BaGaGeH(11-20) (P3m1), 10.8 Å film by HSE06 hybrid DFT -> surface formation energy 0.70 J m-2
HfZrSSe3 (P3m1), neutral O interstitial, 48-atom cell, from the pure elements by r2SCAN+D3(BJ) -> defect formation energy -1.49 eV
ordered Sr₀.₈Ca₀.₂O(110) (I4/m), 5.6 Å film by MACE-MPA-0+D3(BJ) (machine-learned potential) -> surface formation energy 1.20 J m-2
Sc₈AgGa₂ intermetallic (C2/m), neutral scandium vacancy defect (13-fold site), 33-atom cell, from the pure elements by PET-MAD-S 1.6 (machine-learned potential) (remark: doubtful: a label or description may not fit the structure that was computed) -> defect formation energy 0.82 eV
Ca2PdCuAl4 (Amm2), neutral Ca vacancy (next to 10 Al and 3 Pd), 32-atom cell, from the pure elements by r2SCAN+D3(BJ)-ATM -> defect formation energy 2.78 eV
wolframite-type MgWO₄, iridium substituting for tungsten, 1 in 8 by HSEsol (remark: doubtful: differences from other cells or methods may come from unequal k-meshes, smearings or other settings) -> largest on-site spin moment 1.227 μ_B
Au₂Zn₂In intermetallic (I4/mmm), neutral antisite zinc on the indium sublattice, 25-atom cell, from the pure elements by r2SCAN meta-GGA -> defect formation energy 0.45 eV
Sn₂AsTe (P-3m1) by r2SCAN meta-GGA -> cell length a 4.223 Å, c 21.45 Å
SrIr2In2 (P4/nmm), (100) surface, 4.5 Å film by r2SCAN+rVV10 -> work function Φ 3.20 eV
platinum palladium telluride PtPdTe₄ (C2/m) by HSE06 hybrid DFT -> DOS near E_F (about ±0.4 eV) 0.348 states/eV per atom
palladium germanide Pd₃Ge₄ (R-3m), cadmium substituting for palladium (next to 7 Ge and 1 Pd), 1 in 12 by r2SCAN+rVV10 -> energy of substitution 1.72 eV
Hf6CN5 (C2/m), (100) surface, 20.3 Å film by DFT (PBEsol) -> DOS near E_F (about ±0.2 eV) 0.264 states/eV per atom